Formula, Space group, Case, Theory, Result
ordered NaSe0.5S0.5, "P6_3mc, hexagonal", +0.8% biaxial strain in the (10-10) plane, PBEsol, volume per atom 23.4 A^3/atom
InTaO4, Cmcm, -, M06-SX, theoretical lowest direct bandgap 5.469 eV